DFT results

sublimation 1/2 Hf2(C8H20N2Si)4(s) → HfC16H40N4Si2(g) (C8H20N2Si has SMILES CC(C)[N-][Si](C)(C)[N-]C(C)C), molecular crystal, space group P21/c, 4 formula units per primitive cell, hypothetical packing copied from the Zr analogue / rev-vdW-DF2 (remark: this method missed its lab check on differences between like compounds; this functional's sublimation energies depend on the pseudopotentials) / ΔE_sub (static, no vibrations) 179.0 kJ mol⁻¹ / ΔH_sub(298 K) estimated as ΔE_static − 2RT 174.1 kJ mol⁻¹
vaporization of solid ZnBr₂ to ZnBr₂(g), framework structure, space group I41/acd, 16 formula units per primitive cell / r2SCAN-D4//rev-vdW-DF2 (remark: the same calculation in rev-vdW-DF2 missed its lab check on differences between like compounds) / ΔE_sub (static, no vibrations) 140.0 kJ mol⁻¹ / ΔH_sub(298 K) 136.5 kJ mol⁻¹ / ΔE_disp (D4 part of the static sublimation energy) 24.0 kJ mol⁻¹
crystalline La(iPr-guan)3, molecular crystal, space group C2/c, 4 formula units per primitive cell, hypothetical packing copied from the Nd analogue / r2SCAN-D4//rev-vdW-DF2 (remark: the same calculation in rev-vdW-DF2 missed its lab check on differences between like compounds) / ΔE_sub (static, no vibrations) 136.1 kJ mol⁻¹ / ΔH_sub(298 K) estimated as ΔE_static − 2RT 131.1 kJ mol⁻¹ / ΔE_disp (D4 part of the static sublimation energy) 103.1 kJ mol⁻¹
solid Ti(hmds)2(NMe2)Cl, molecular crystal, space group P21/c, 8 formula units per primitive cell, hypothetical packing copied from the Zr analogue / rev-vdW-DF2 (remark: this method missed its lab check on differences between like compounds; this functional's sublimation energies depend on the pseudopotentials) / ΔE_sub (static, no vibrations) 132.1 kJ mol⁻¹ / ΔH_sub(298 K) estimated as ΔE_static − 2RT 127.2 kJ mol⁻¹ / energy cost of breaking up the lattice into free molecules without geometry relaxation 136.4 kJ mol⁻¹ / energy of the gas-phase optimised molecule relative to the isolated molecule in its crystal conformation -4.3 kJ mol⁻¹
solid Ti(C9H20N3)2Cl2 (C9H20N3 has SMILES CCN=C([N-]C(C)(C)C)N(C)C), molecular crystal, space group P21/c, 4 formula units per primitive cell, hypothetical packing copied from the Zr analogue, an ordered model of a disordered crystal / PBE0-D4//rev-vdW-DF2 (remark: the same calculation in rev-vdW-DF2 missed its lab check on differences between like compounds) / ΔE_sub (static, no vibrations) 135.5 kJ mol⁻¹ / ΔH_sub(298 K) estimated as ΔE_static − 2RT 130.5 kJ mol⁻¹ / ΔE_disp (D4 part of the static sublimation energy) 137.0 kJ mol⁻¹
solid Cd(C6H16N2)(hfac)2 (C6H16N2 has SMILES CCN(CC)CCN), molecular crystal, space group Pbca, 8 formula units per primitive cell, an ordered model of a disordered crystal / rev-vdW-DF2 (remark: this method missed its lab check on differences between like compounds; this functional's sublimation energies depend on the pseudopotentials) / ΔE_sub (static, no vibrations) 160.6 kJ mol⁻¹ / ΔH_sub(298 K) estimated as ΔE_static − 2RT 155.6 kJ mol⁻¹ / energy cost of breaking up the lattice into free molecules without geometry relaxation 175.7 kJ mol⁻¹ / energy of the gas-phase optimised molecule relative to the isolated molecule in its crystal conformation -15.1 kJ mol⁻¹
solid Al2Co(acac)4(OiPr)4, molecular crystal, space group C2/c, 2 formula units per primitive cell / r2SCAN+rVV10//rev-vdW-DF2 (remark: the same calculation in rev-vdW-DF2 missed its lab check on differences between like compounds) / ΔE_sub (static, no vibrations) 199.2 kJ mol⁻¹ / ΔH_sub(298 K) estimated as ΔE_static − 2RT 194.3 kJ mol⁻¹
solid Fe(C16H22Si2) (C16H22Si2 has SMILES C=C([Si](C)(C)[c-]1cccc1)[Si](C)(C)[c-]1cccc1), molecular crystal, space group P21/c, 4 formula units per primitive cell / r2SCAN+rVV10//rev-vdW-DF2 (remark: the same calculation in rev-vdW-DF2 missed its lab check on differences between like compounds) / ΔE_sub (static, no vibrations) 117.0 kJ mol⁻¹ / ΔH_sub(298 K) estimated as ΔE_static − 2RT 112.0 kJ mol⁻¹
solid Fe(C5H4Br)(C5H5) (C5H4Br has SMILES Brc1ccc[cH-]1), molecular crystal, space group P21/c, 8 formula units per primitive cell / rev-vdW-DF2 (remark: this method missed its lab check on differences between like compounds; this functional's sublimation energies depend on the pseudopotentials) / ΔE_sub (static, no vibrations) 88.3 kJ mol⁻¹ / ΔH_sub(298 K) estimated as ΔE_static − 2RT 83.4 kJ mol⁻¹ / energy cost of breaking up the lattice into free molecules without geometry relaxation 90.5 kJ mol⁻¹ / energy of the gas-phase optimised molecule relative to the isolated molecule in its crystal conformation -2.1 kJ mol⁻¹
solid Mo(C6H8N)3 (C6H8N has SMILES Cc1ccc(C)[n-]1), molecular crystal, space group P21/c, 8 formula units per primitive cell / r2SCAN+rVV10//rev-vdW-DF2 (remark: the same calculation in rev-vdW-DF2 missed its lab check on differences between like compounds) / ΔE_sub (static, no vibrations) 131.9 kJ mol⁻¹ / ΔH_sub(298 K) estimated as ΔE_static − 2RT 127.0 kJ mol⁻¹
solid Sn(C12H28NP2SeTe)2 (C12H28NP2SeTe has SMILES CC(C)P(=[Se])(N=P([Te-])(C(C)C)C(C)C)C(C)C), molecular crystal, space group P21/c, 4 formula units per primitive cell / rev-vdW-DF2 (remark: this method missed its lab check on differences between like compounds; this functional's sublimation energies depend on the pseudopotentials) / ΔE_sub (static, no vibrations) 218.1 kJ mol⁻¹ / ΔH_sub(298 K) estimated as ΔE_static − 2RT 213.2 kJ mol⁻¹ / energy cost of breaking up the lattice into free molecules without geometry relaxation 228.1 kJ mol⁻¹ / energy of the gas-phase optimised molecule relative to the isolated molecule in its crystal conformation -10.0 kJ mol⁻¹
solid Cr(C9H10O)(CO)3 (C9H10O has SMILES CC1COc2ccccc21), molecular crystal, space group C2/c, 8 formula units per primitive cell / PBE0-D4//rev-vdW-DF2 (remark: the same calculation in rev-vdW-DF2 missed its lab check on differences between like compounds) / ΔE_sub (static, no vibrations) 106.1 kJ mol⁻¹ / ΔH_sub(298 K) estimated as ΔE_static − 2RT 101.2 kJ mol⁻¹ / ΔE_disp (D4 part of the static sublimation energy) 95.4 kJ mol⁻¹
solid Os(C5Me5)(C6H9O) (C6H9O has SMILES C=C(C)C=C(C)[O-]), molecular crystal, space group P212121, 4 formula units per primitive cell, hypothetical packing copied from the Ru analogue / r2SCAN-D4//rev-vdW-DF2 (remark: the same calculation in rev-vdW-DF2 missed its lab check on differences between like compounds) / ΔE_sub (static, no vibrations) 104.1 kJ mol⁻¹ / ΔH_sub(298 K) estimated as ΔE_static − 2RT 99.2 kJ mol⁻¹ / ΔE_disp (D4 part of the static sublimation energy) 66.1 kJ mol⁻¹
Be₄(NO₃)₆O (solid), molecular crystal, space group P3, 3 formula units per primitive cell / rev-vdW-DF2 (remark: this method missed its lab check on differences between like compounds; this functional's sublimation energies depend on the pseudopotentials) / ΔE_sub (static, no vibrations) 118.6 kJ mol⁻¹ / ΔH_sub(298 K) 113.8 kJ mol⁻¹ / energy cost of breaking up the lattice into free molecules without geometry relaxation 122.6 kJ mol⁻¹ / energy of the gas-phase optimised molecule relative to the isolated molecule in its crystal conformation -4.0 kJ mol⁻¹
solid W(C8H10O2)(CO)3 (C8H10O2 has SMILES COc1cccc(OC)c1), molecular crystal, space group Pnma, 8 formula units per primitive cell, hypothetical packing copied from the Cr analogue / PBE0-D4//rev-vdW-DF2 (remark: the same calculation in rev-vdW-DF2 missed its lab check on differences between like compounds) / ΔE_sub (static, no vibrations) 123.9 kJ mol⁻¹ / ΔH_sub(298 K) estimated as ΔE_static − 2RT 118.9 kJ mol⁻¹ / ΔE_disp (D4 part of the static sublimation energy) 104.4 kJ mol⁻¹
solid Lu(C12H22NO2)3 (C12H22NO2 has SMILES CCC(C=C([O-])C(C)(C)C)=NCCOC), molecular crystal, space group P21/c, 4 formula units per primitive cell, hypothetical packing copied from the Er analogue / r2SCAN-D4//rev-vdW-DF2 (remark: the same calculation in rev-vdW-DF2 missed its lab check on differences between like compounds) / ΔE_sub (static, no vibrations) 166.6 kJ mol⁻¹ / ΔH_sub(298 K) estimated as ΔE_static − 2RT 161.6 kJ mol⁻¹ / ΔE_disp (D4 part of the static sublimation energy) 122.7 kJ mol⁻¹